When a neutral Rh antisite on the Ti site (RhTi) (next to 4 Pd, 1 Rh and 9 Ti) in tetragonal PdRhTi4 (space group P4/mmm, No. 123) (54 atoms/cell) is calculated with mBEEF, the N(E) within ~0.4 eV of E_F is 0.696 states/eV per atom.
When tetragonal Cr8NbTa3 (space group P-4m2, No. 115) is calculated with r²SCAN, the mass density is 10.69 g/cm³, the average nearest-neighbor distance is 2.571 angstrom, the unit-cell edge length a is 4.867 angstrom, the length of lattice vector c is 6.896 angstrom, the average distance from Ta to its 16 nearest neighbors is 2.886 angstrom and the average distance from Nb to its 16 nearest neighbors is 2.889 angstrom.
We ran HSE06 on the (101) surface plane of tetragonal PtIrZr4 (space group P4/mcc, No. 124) (film 4.2 angstroms in thickness) (remark: doubtful: it includes the strain energy of another functional's geometry) and found that its γ_surf is 1.80 J/m².
When rhombohedral Rh3Ca2As (space group R-3m, No. 166) is calculated with PBEsol, the N(E) within ~0.4 eV of E_F is 0.552 states/eV per atom.
When a C-for-N substitution (C_N) (site 5 of 7) in rhombohedral VZrHf5N7 (space group R3m, No. 160) (dopant: C, 14.3%) is calculated with r²SCAN (remark: not the ground state; doubtful), the N(E) within ~0.4 eV of E_F is 0.392 states/eV per atom.
When the (010) surface of Ba3Sr2Pd (space group Immm) (9.3 Å film) is calculated with HSE06 (remark: doubtful: it includes the strain energy of another functional's geometry), the γ_surf is 0.32 J/m².
We ran r²SCAN on an I-for-Te substitution (ITe) in rhombohedral La2AsTe (space group R3m, No. 160) (on 1 of 13 sublattice sites) and found that its N(E) within ~0.4 eV of E_F is 0.505 states/eV per atom.
We ran HSE06 on tetragonal RhCs4O4 (space group I4/m, No. 87) (remark: not the ground state) and found that its unit-cell edge length a is 8.780 angstrom and its length of lattice vector c is 5.908 angstrom.
We ran PBEsol on the (110) surface of RuPtNiAl3 (space group P4mm) (6.4 Å film) and found that its E_vac − E_F is 4.87 eV.
When a Ti-for-Zr substitution (TiZr) (next to 4 Hf, 4 Zn and 4 Zr) in tetragonal Zn3Zr4Hf (space group P4/mmm, No. 123) (on 1 of 16 sublattice sites) is calculated with r²SCAN, the substitution energy is 0.17 eV.
When Hf4S (space group P2/c) is calculated with PET-OMat-S (machine-learned potential), the Hill-averaged shear modulus G_H is 53.61 GPa, the E_VRH is 138.1 GPa, the Poisson's ratio ν_H in the Hill approximation is 0.288, the polycrystalline longitudinal sound velocity is 3.928 km/s, the polycrystalline shear wave velocity is 2.145 km/s and the Θ_D (elastic) is 257.1 K.
When the (10-10) surface of Ba2RhNi2 (space group R-3m) (3.7 Å film) is calculated with optB86b-vdW (remark: doubtful: it includes the strain energy of another functional's geometry), the γ_surf is 0.77 J/m².
We ran r²SCAN on D03-ordered AlFe3 and found that its N(E) within ~0.4 eV of E_F is 0.760 states/eV per atom, its spin polarisation near the Fermi level is -54.97 % and its largest single-site spin moment (m_max) is 2.647 μB. As measured, it has an ordered moment of 1.46 μB (for Fe, Fe II site, average).
When the (001) surface plane of monoclinic Cs2Po5 (space group C2/m, No. 12) (film 15.9 angstroms in thickness) is calculated with HSE06, the theoretical bandgap energy is 0.45 eV.
When a neutral Ag vacancy (VAg) (site 2 of 3) in tetragonal AlZn3Ag4Ca2 (space group P-4m2, No. 115) (pure-element reservoirs, 30-atom supercell) is calculated with HSE06 (remark: doubtful: it includes the strain energy of another functional's geometry), the formation energy E_f is 0.61 eV.
When a Pb-for-As substitution (PbAs) in tetragonal Cu3AsS4 (space group I-42m, No. 121) (on 1 of 4 sublattice sites) is calculated with PET-OMat-S (machine-learned potential), the substitution energy is -0.07 eV.
We ran PBEsol on a neutral Pt vacancy (VPt) (5-fold site) in tetragonal Al4NiPt3La2 (space group P-4m2, No. 115) (30 atoms/cell) and found that its N(E) within ~0.4 eV of E_F is 0.741 states/eV per atom.
We ran EV93 on a Bi-for-Zn substitution (BiZn) (site 2 of 2) in orthorhombic WZn3N4 (space group Pmn21, No. 31) (on 1 of 12 sublattice sites) and found that its total spin moment per cell is 0.998 μB and its largest single-site spin moment (m_max) is 0.253 μB.
When a neutral Mg vacancy (VMg) (site 2 of 4) in trigonal Sn3Mg4Ge3O16 (space group P3m1, No. 156) (pure-element reservoirs, 26-atom supercell) is calculated with HSE06 (remark: doubtful: it includes the strain energy of another functional's geometry), the formation energy E_f is 11.10 eV.
When the (101) surface plane of tetragonal Sn3Y4La2O2 (space group I4/mmm, No. 139) (film 4.6 angstroms in thickness) is calculated with MS1, the N(E) within ~0.2 eV of E_F is 0.781 states/eV per atom.
We ran PBEsol on tetragonal V3B2 (space group P4/mbm, No. 127) and found that its theoretical bandgap energy is 0.00 eV. In the lab, it shows a band gap of 0 eV (metallic, no gap).
We ran MACE-MPA-0 (machine-learned potential) on the (010) surface plane of monoclinic VTiS3 (space group P21/m, No. 11) (film 9.7 angstroms in thickness) and found that its γ_surf is 0.75 J/m².
When rhombohedral Bi2CuCs5 (space group R-3m, No. 166) is calculated with HSE06, the theoretical minimum vertical band gap is 1.283 eV and the hole conductivity effective mass (directional harmonic mean) is 0.864 m0.
When the (11-20) surface plane of rhombohedral YLaAsSb (space group R3m, No. 160) (film 8.6 angstroms in thickness) is calculated with PET-OMat-S (machine-learned potential), the γ_surf is 0.98 J/m².